Calculated properties

| crystal | space group | functional | formation energy per atom [eV/atom] |
|---|---|---|---|
| Li2LaLuTe4 | P2/m | r2SCAN | -1.52 |
| Ba₂GaSbO₆ | Fm3̄m, No. 225 | LDA | -2.55 |